Calculated properties

scalar-relativistic r2SCAN predicts that an isolated neutral As–Hf atom pair (lowest electronic state found) has an energy of the HOMO with the atoms 1.4 Å apart of -4.17 eV, an energy of the HOMO with the atoms 1.5 Å apart of -4.44 eV, an energy of the HOMO with the atoms 1.6 Å apart of -4.58 eV, an energy of the HOMO with the atoms 1.8 Å apart of -4.81 eV, an energy of the HOMO with the atoms 2 Å apart of -4.84 eV and an energy of the HOMO with the atoms 2.2 Å apart of -4.90 eV. scalar-relativistic r2SCAN predicts that an isolated neutral Sc–Hg atom pair (lowest electronic state found) has an energy of the HOMO with the atoms 1.3 Å apart of -3.25 eV, an energy of the HOMO with the atoms 1.4 Å apart of -3.27 eV, an energy of the HOMO with the atoms 1.5 Å apart of -3.16 eV, an energy of the HOMO with the atoms 1.6 Å apart of -4.03 eV, an energy of the HOMO with the atoms 1.8 Å apart of -3.74 eV and an energy of the HOMO with the atoms 2 Å apart of -3.58 eV.